Simulation summary

rev-vdW-DF2 predicts that the band of the antisymmetric C-H stretch of CH3 bonded to Si (2 modes per cell) at the reacting site after the step SiH3CH3(g) → SiH2CH3* + H* (at the two atoms of one dimer (bare Si and bare Ge)) on clean Si(001)-2×1 (2.4 nm² cell) (remark: not checked against measurements; the product may have lower forms) has an IR band intensity per simulation cell (electric field along the surface normal) of 2.8 km/mol.